DFT results

## a-SiO2 with 4.1 surface OH sites per nm², band of the antisymmetric C-H stretch of CH3 bonded to N (mixed with the antisymmetric C-H stretch of CH3 bonded to Si; the higher in wavenumber of 2 such; 2 modes per cell) at the reacting site after the step O-H* + SiMe3(NMe2) → O-SiMe2(NMe2)* + CH4, cell covering 1.5 square nanometres
DFT (PBEsol) results
remark: not checked against measurements; one small patch, and a learned potential made the glass; the product may have lower forms
IR intensity per cell with the field normal to the surface: 1.0 km/mol

## H-terminated Si(100)-(2×1) (one H per dimer atom), band of the bend of SiH bonded to three Si (2 modes per cell) at the reacting site after the step Si-H* + HfCp(NMe2)3 → Si-Hf(C5H5)(NMe2)2* + HNMe2, cell covering 1.2 square nanometres
DFT (PBEsol) results
remark: not checked against measurements; the product may have lower forms
IR intensity per cell with the field normal to the surface: 0.2 km/mol